Computed values

With VASP (mBJ), we obtain for GaSb at −1.7% strain a log₁₀ C$_{eeh}$ (direct) of -30.87 cm⁶/s, a log10 of the direct hhe Auger coefficient of -28.26 cm⁶/s and a height of the lowest X or L conduction-band minimum of 0.0446 eV.

Calculations on the Pd$_{3}$TlH(221) surface [Pm-3m, cubic] with r2SCAN meta-GGA yield a γ$_{surf}$ of 1.15 J/m^2.

Calculations on TiNb4Sn2Si [I4/mcm] (temperature: 1600) with PET-MAD, by classical dynamics at 300 K yield a linear thermal expansivity at 300 K by molecular dynamics using a universal machine-learned force field of 9.2 ppm/K.

With our DFT code (r²SCAN), we obtain for ZnTe (dopant: As, doping density: 10^17.4/cm³, growth: 950 °C at anion share 0.5) a log₁₀(p/cm⁻³) of 18.45 and a chemical-potential supersaturation of -1.07 eV.

Calculations on 3-fold V$_{O}$ beside the dopant in Si-doped polar HfO$_{2}$ with Δμ(O) = −3 eV with VASP (PBEsol, Makov-Payne) yield a relaxation energy (1st e⁻) of 1.33 eV, an optical trap depth of the first electron of 2.65 eV, an effective correlation energy U_eff of -0.492 eV and a binding energy (BE) of 1.06 eV.

Calculations on ThCo$_{2}$B$_{2}$C [I4/mmm, tetragonal] with r2SCAN meta-GGA yield a volume per atom of 11.2 Å³ per atom.

With our DFT code (LDA), we obtain for the Pt contact on GaP(110) with 3 monolayers of Si in between an electron injection barrier of 1.57 eV, a log10 DOS at mid-gap of 13.69 per eV and cm² and an interfacial separation energy of 2.61 J/m^2.

With B3LYP-D3(BJ), we obtain for the molecular pair with SiF$_{3}$NH$_{2}$ donating a hydrogen bond to NH$_{2}$(SiH$_{3}$) an elongation of the donor bond of 0.933 pm.

Calculations on LiSrVS$_{4}$ [I-4, tetragonal] with HSE06 hybrid DFT yield a theoretical direct gap E$_{g}$^dir of 1.65 eV.

Calculations on Ca in Al9Ga27N36 with HSE06 configuration-coordinate curves (equal parabolas), with PBE+U band edges corrected to HSE06 yield a hole capture barrier height of 0.100 eV.

With r²SCAN+rVV10, we obtain for KAg$_{2}$TaS$_{4}$ [I-42m, tetragonal] a D$_{calc}$ of 5.32 g/cm³, a signed distance to the hull of all other phases (positive above) of 46 meV atom⁻¹ and a cohesive energy per atom of 4.31 eV atom⁻¹.

With r²SCAN+rVV10, we obtain for CuGeI$_{3}$ [P2$_{1}$/m, monoclinic] a volume per atom of 31.8 Å³ per atom.

With DFT (PBE), we obtain for K2Pt2Sn [Immm] a volume per atom of 27.6 Å³ per atom.

Calculations on the ThGe$_{2}$(130) surface [Cmcm, orthorhombic] with r2SCAN meta-GGA yield a work function of 3.89 eV.

With HSE (33% exact exchange) with charged-cell correction, we obtain for gallium-doped GeO$_{2}$ with a dopant concentration of 10^16.3 cm⁻³, annealed at 600 °C after growth at 600 °C, an anion share of 1 and a hydrogen partial pressure of 10^−5 bar (remark: hydrogen from H2 or its compound with the anion, whichever gives it the lower chemical potential) an acceptor level E$_{A}$ of 0.682 eV.

Calculations on L21 Ni$_{2}$VAl with r2SCAN meta-GGA yield a ΔE$_{f}$ of -0.40 eV atom⁻¹.